{"compound": "(11-20) CoAg surface", "space_group": "P-6m2", "system": "9.3-Å-thick slab", "method": "r2SCAN", "work function [eV]": 4.23}